{"formula": "AlGa4ScN6", "sg": "P3m1, No. 156", "case": "Sc_Ga^{×} (site 1 of 4), 36-atom cell, chemical potentials of the pure elements", "xc": "LDA", "remark": "doubtful: it includes the strain energy of another functional's geometry", "E_f [eV]": -2.13}
{"formula": "GaZn3Cu4La2", "sg": "P-4m2, No. 115", "case": "Ga_i^{×}, 30-atom cell, chemical potentials of the pure elements", "xc": "r²SCAN", "E_f [eV]": 0.40}
{"formula": "SnMgYb", "sg": "P31m, No. 157", "case": "Yb_Mg^{×}, 27-atom cell, chemical potentials of the pure elements", "xc": "PET-OMat-S (machine-learned potential)", "E_f [eV]": -0.06}
{"formula": "GaInZnSe3Te", "sg": "P1, No. 1", "case": "Ga_Te^{×}, 35-atom cell, chemical potentials of the pure elements", "xc": "PET-OMat-S (machine-learned potential)", "E_f [eV]": 1.78}
{"formula": "CoCr3Nb2", "sg": "R-3m, No. 166", "case": "V_Nb^{×}, 24-atom cell, chemical potentials of the pure elements", "xc": "HSE", "remark": "doubtful: it includes the strain energy of another functional's geometry", "E_f [eV]": 3.67}
{"formula": "GaPd2SrSi", "sg": "P4/nmm, No. 129", "case": "V_Si^{×}, 40-atom cell, chemical potentials of the pure elements", "xc": "MACE-MPA-0 (machine-learned potential)", "E_f [eV]": 1.43}
{"formula": "CdBa2Se2F2", "sg": "P-4m2, No. 115", "case": "V_Ba^{×}, 28-atom cell, chemical potentials of the pure elements", "xc": "MS-B86bl", "remark": "doubtful: it includes the strain energy of another functional's geometry", "E_f [eV]": 7.05}
{"formula": "MoScB2", "sg": "Amm2, No. 38", "case": "V_Mo^{×}, 28-atom cell, chemical potentials of the pure elements", "xc": "r2SCAN+SOC", "E_f [eV]": 4.10}